Computed values

Within r²SCAN, Pa₂PuS₃ [C2/m, monoclinic] is found to have a Pa spin moment magnitude (with SOC) of 0.51 μ_B and a Pu spin moment magnitude (with SOC) of 4.61 μ_B.